DFT results

[HSEsol] Nb3Se2, sheet: electron work function = 4.14 eV